## adsorbate-free Ru (0001) facet, surface Ru atom (bonded to 9 Ru, and to Br of the adsorbate; level with the adsorbate-free surface's top heavy atom; one of 4 alike) beside intact adsorbed HfBr4, coverage = 0.99/nm2
r2SCAN+rVV10 results
min. Ru-Ru bond distance: 2.56 Å
longest Ru–Ru bond length: 2.75 Å
surface–adsorbate Ru–Br bond length: 2.79 Å